Calculated properties

With DFT-PBEsol, we obtain for CrTaC2 (space group R-3m) (spins alternating (10-11) planes) a D(E) averaged from about 0.4 eV below to about 0.4 eV above E_F of 0.440 states/eV per atom, a highest spin moment of any atom of 1.543 μ_B and an energy referenced to the state obtained from a ferromagnetic (FM) initial guess of -21.86 meV per Cr atom.
With PET-OMAD-S (machine-learned potential), we obtain for Ba2Ru2N3F3 (space group #42) (uniaxially strained by -1.6% along [100]) a V/N of 18.6 A^3/atom.